DFT results

Within DD-PBE0 on HSE06 geometries, the P-P pair (PIn–PIn) in cubic InP in F4̄3m, #216 (charge +1, spin 1/2, about C1 symmetry, nucleus: P with 4 In at 2.56 to 2.59 Å, 4.21 Å from the atom with the most spin) (remark: this charge is never the stable one) is found to have an integrated spin magnetization in the atom's Voronoi volume of 0.030 electrons. the reaction NH3* → NH2* + H* on Ir(211) precovered with 14.6 F per nm² (1.09 nm² cell) was studied in optB88-vdW//rev-vdW-DF2 (remark: not checked against measurements; the layer rearranges into a lower form than its reference; the layer rearranges into a higher form than its reference, and a lower one may exist; the layer has a lower arrangement that the search missed), where its reaction energy with each species adsorbed separately equals 1.88 eV.